Simulation summary

Calculations on RuO4 adsorbed on a full inhibitor layer of butanoic acid (bound by nPrCOOH + OH* → C4H7O2* + H2O; 0.7 per nm²) on methylated amorphous SiO2 (a model of SiOCH), with 2.8 Si-CH3 and 1.4 OH per nm² (1.45 nm² cell) with r2SCAN+rVV10 (remark: one patch of a glass that a learned potential made; the slab may have a lower form) yield a shortest distance from the molecule's O to the surface's Si of 3.13 Å, a height of the precursor's Ru above the undisturbed layer's top heavy atom of -0.8 Å and a net Bader charge of the adsorbed molecule of -0.05 e.